Simulation summary

- monoclinic hafnia, defect pair of an interstitial Cu atom and substitutional Si on the Hf site, charge +2, spin 1/2, about C1 symmetry, nucleus: O with 1 Si at 1.80 Å, 1 Cu at 1.96 Å and 2 Hf at 2.26 to 2.31 Å, 1.96 Å from the atom with the most spin: HSE06 hybrid DFT net p spin on the atom (in its PAW sphere) 0.070 electrons
- theta-aluminum oxide in C2/m, defect pair of substitutional Mg on the Al site and substitutional Mg on the Al site, charge +1, spin 3/2, on the Al site with 4 O at a mean 1.77 Å and the Al site with 6 O at a mean 1.93 Å, about C1 symmetry, nucleus: O with 2 Al at 1.82 to 1.92 Å and 1 Mg at 1.93 Å, 2.97 Å from the atom with the most spin: HSE06 hybrid DFT net p spin on the atom (in its PAW sphere) 0.525 electrons
- HZO in Pc, defect pair of substitutional N on the O site and substitutional La on the Hf site, polar orthorhombic phase, Hf and Zr in alternate (001) planes, charge +1, spin 1/2, on the O site with 2 Hf and 2 Zr at a mean 2.19 Å, about C1 symmetry, nucleus: O with 2 Hf at 2.03 to 2.21 Å and 1 Zr at 2.13 Å, 2.64 Å from the atom with the most spin: HSE06 hybrid DFT (remark: this charge is never the stable one) net p spin on the atom (in its PAW sphere) 0.021 electrons
- wurtzite aluminum nitride, defect pair of a vacancy on the N sublattice and substitutional S on the N site, charge -1, spin 1/2, about C1 symmetry, nucleus: N with 4 Al at 1.86 to 1.97 Å, 1.97 Å from the atom with the most spin: HSE06 hybrid DFT net p spin on the atom (in its PAW sphere) 0.031 electrons
- cubic Y2O3 in Ia-3, Sb on Y's site, charge -3, spin 1/2, on the Y site with 6 O at a mean 2.28 Å, about C2 symmetry, nucleus: O with 3 Y at 2.20 to 2.23 Å, 3.26 Å from the atom with the most spin, mean of 2 alike: HSE06 hybrid DFT (remark: this charge is never the stable one) net p spin on the atom (in its PAW sphere) 0.016 electrons
- alpha-quartz silicon dioxide in P3221, defect pair of substitutional Hf on the Si site and substitutional F on the O site, charge 0, spin 1/2, about C1 symmetry, nucleus: O with 2 Si at 1.62 Å, 1.62 Å from the atom with the most spin, the higher in isotropic coupling's size of 2 such: HSE06 hybrid DFT (remark: this charge is never the stable one) net p spin on the atom (in its PAW sphere) 0.077 electrons
- β-gallium(III) oxide in C2/m, defect pair of substitutional Li on the Ga site and substitutional In on the Ga site, charge -1, spin 1/2, on the Ga site with 4 O at a mean 1.84 Å and the Ga site with 6 O at a mean 2.00 Å, about C1 symmetry, nucleus: O with 3 Ga at 1.85 to 1.95 Å, 2.76 Å from the atom with the most spin: HSE06 hybrid DFT net p spin on the atom (in its PAW sphere) 0.016 electrons
- wurtzite GaN in P63mc, In on Ga's site next to Zn on Ga's site, charge 0, spin 1/2, about Cs symmetry, nucleus: N with 3 Ga at 1.94 to 1.95 Å and 1 Zn at 2.13 Å, with the most spin: HSE06 hybrid DFT net p spin on the atom (in its PAW sphere) 0.314 electrons